First-principles data

ordered Sn0.375Ge0.625 [#121] | PET-OMat-S (machine-learned potential) | frequency of the highest optical mode at Γ in the computed cell: 167.3 cm^-1
ZnMg2S2Te [#36] | DFT-PBEsol | frequency of the highest optical mode at Γ in the computed cell: 335.6 cm^-1
Rb3CsC4N4 [#42] | N12 (remark: doubtful: the result may have an error that comes from the set-up or the analysis) | frequency of the highest optical mode at Γ in the computed cell: 2190 cm^-1
W2Se5O [#139] | DFT-r2SCAN | frequency of the highest optical mode at Γ in the computed cell: 554.1 cm^-1
ordered InTe0.5S0.5 [#1] | rVV10 | frequency of the highest optical mode at Γ in the computed cell: 237.0 cm^-1
InAlZn2Ag2Se6 [#1] | DFT-r2SCAN | frequency of the highest optical mode at Γ in the computed cell: 366.7 cm^-1 | excess enthalpy over a mechanical mixture of Cm AgZnInSe3 and Cm AgZnAlSe3: 1.437 meV per atom
Au3Ni [#12] | PET-OMat-S (machine-learned potential) | frequency of the highest optical mode at Γ in the computed cell: 225.3 cm^-1
GaAlMgO4 [#74] | DFT-r2SCAN | frequency of the highest optical mode at Γ in the computed cell: 733.4 cm^-1 | excess enthalpy over a mechanical mixture of Fd-3m MgAl2O4 and Fd-3m MgGa2O4: 7.347 meV per atom
FeGaN8 [#2] | SevenNet-l3i5 (machine-learned potential) | frequency of the highest optical mode at Γ in the computed cell: 1101 cm^-1
BaSrSnS4 [Ama2] | DFT-r2SCAN | frequency of the highest optical mode at Γ in the computed cell: 355.8 cm^-1 | excess enthalpy over a mechanical mixture of Ama2 Sr2SnS4 and Ama2 Ba2SnS4: -2.844 meV per atom
Pt2Sn2S4Te3Se [#8] | r2SCAN+D3(BJ) | frequency of the highest optical mode at Γ in the computed cell: 314.8 cm^-1 | excess enthalpy over a mechanical mixture of P2/m SnPtS2Te2 and P2/m SnPtS2Se2: 2.786 meV per atom
Al2P2SeS5 [#8] | rVV10 | frequency of the highest optical mode at Γ in the computed cell: 484.9 cm^-1 | excess enthalpy over a mechanical mixture of C2/m AlPSe3 and C2/m AlPS3: 16.63 meV per atom
Na2PbGeS4 [I-42m] | PET-OMat-S (machine-learned potential) | frequency of the highest optical mode at Γ in the computed cell: 359.7 cm^-1
Na3KH2O2Cl2 [#6] | DFT-r2SCAN | frequency of the highest optical mode at Γ in the computed cell: 3779 cm^-1 | excess enthalpy over a mechanical mixture of P21/m K2HOCl and P21/m Na2HOCl: 19.58 meV per atom
rock salt cadmium monosulfide [#225] | DFT-HSE06 | frequency of the highest optical mode at Γ in the computed cell: 252.6 cm^-1
Cu3As [Pm-3m] | BLYP | frequency of the highest optical mode at Γ in the computed cell: 317.9 cm^-1
LiNa3Cs2AsP [#6] | DFT-HSE06 | frequency of the highest optical mode at Γ in the computed cell: 303.7 cm^-1 | excess enthalpy over a mechanical mixture of Pm Cs2Na3LiAs2 and Pm Cs2Na3LiP2: 2.790 meV per atom
GaAlIn2NSb3 [#25] | DFT-HSE06 | frequency of the highest optical mode at Γ in the computed cell: 508.0 cm^-1
Cd3Te2Se [Cm] | DFT-HSE06 | frequency of the highest optical mode at Γ in the computed cell: 174.2 cm^-1 | excess enthalpy over a mechanical mixture of R3m CdSe and R3m CdTe: 13.29 meV per atom
TiZrGe2O8 [#71] | DFT-PBEsol | frequency of the highest optical mode at Γ in the computed cell: 805.4 cm^-1
Ca8Zn3Ag [P422] | DFT-r2SCAN (remark: doubtful: the k-mesh, or the interpolation on it, may be too coarse) | frequency of the highest optical mode at Γ in the computed cell: 178.2 cm^-1
GaBN2 [#115] | DFT (LDA) | frequency of the highest optical mode at Γ in the computed cell: 950.6 cm^-1
Pb4Se2TeS [#8] | DFT-r2SCAN | frequency of the highest optical mode at Γ in the computed cell: 169.9 cm^-1 | excess enthalpy over a mechanical mixture of C2/m Pb2SeTe and C2/m Pb2SeS: 6.477 meV per atom
KCs3RbF5 [#8] | DFT-PBEsol | frequency of the highest optical mode at Γ in the computed cell: 221.4 cm^-1 | excess enthalpy over a mechanical mixture of C2/m RbK4F5 and C2/m RbCs4F5: 9.661 meV per atom
Sr2CaSnO [P4/mmm] | DFT (LDA) | frequency of the highest optical mode at Γ in the computed cell: 362.0 cm^-1
InZrHfMg [#10] | PET-OMAD-S (machine-learned potential) | frequency of the highest optical mode at Γ in the computed cell: 265.0 cm^-1 | excess enthalpy over a mechanical mixture of P4/mmm MgZr2In and P4/mmm MgHf2In: -3.254 meV per atom
GeSe2 (germanium(IV) selenide) [#164] | DFT-PBEsol | frequency of the highest optical mode at Γ in the computed cell: 275.3 cm^-1
Sn2SeS [Pm] | rVV10 | frequency of the highest optical mode at Γ in the computed cell: 227.1 cm^-1 | excess enthalpy over a mechanical mixture of P21/m SnS and P21/m SnSe: 7.101 meV per atom
Ca3SeSi2C [#65] | SevenNet-l3i5 (machine-learned potential) | frequency of the highest optical mode at Γ in the computed cell: 1276 cm^-1
Rb2MnI4 [I4/mmm], -2.25% biaxial strain in the (001) plane, other dimensions held | DFT-r2SCAN | frequency of the highest optical mode at Γ in the computed cell: 167.3 cm^-1 | largest local spin magnetic moment μ_spin: 4.532 μB | energy relative to the unstrained structure: 4.921 meV per atom | mean biaxial stress (tension positive): -0.866 GPa
Pd2CaAsP3 [#44] | DFT-r2SCAN | frequency of the highest optical mode at Γ in the computed cell: 501.8 cm^-1
H2InIBr4 [P1] | r2SCAN+D3(BJ) | frequency of the highest optical mode at Γ in the computed cell: 2144 cm^-1 | excess enthalpy over a mechanical mixture of P1 H2InI5 and P1 H2InBr5: 11.89 meV per atom